First-principles data

DFT (r2SCAN) run on ThFeH6 [R-3m] finished: volume = 7.8 Å³/atom